Compound & Symmetry & System & Method & Remark & Calculated bandgap [eV] \\
\hline
TiNb2Ru6Al3 & Immm & - & HSE12s & - & 0.00 \\
Ge$_{5}$Se$_{6}$ & C2/m & - & mBEEF & - & 0.00 \\
Mg3La3PdIn2 & - & (10-10) film, about 13 Å thick (on the ordered crystal's own axes), with Sn for the outermost In & HSE06 & - & 0.00 \\
(11-20)-oriented CaZnSi surface & P6$_{3}$/mmc & 8.4 Å slab & LDA & doubtful: the gap is so narrow that the bands may be crossed or inverted & 0.09 \\
(001)-oriented Fe$_{2}$IrRh$_{6}$ surface & C2/m & 12.9 Å slab & HSE06 & - & 0.00 \\
Cs$_{3}$BP$_{2}$ & C2/c & - & r2SCAN & - & 2.10 \\
(100)-oriented Ni$_{6}$SnTeSe surface & I4mm & 7.4 Å slab & HSE06 & - & 0.00 \\
ordered In$_{0.75}$Al$_{0.25}$Sb & Fmm2 & - & MS2 & - & 0.41 \\
BaCaAuO$_{2}$Cl & P2/m & - & HSE06 & - & 3.57 \\
Ta$_{3}$B$_{2}$ & - & slab cut parallel to the (101) plane, around 9 angstroms thick, outermost tantalum swapped out for hafnium & HISS & - & 0.00 \\
BaCa$_{2}$P$_{2}$ & P-3m1 & - & PBEsol & - & 1.39 \\
Rb5Au3O2 & Pbam & (100) surface, 7.3 Å film & PBEsol & - & 0.79 \\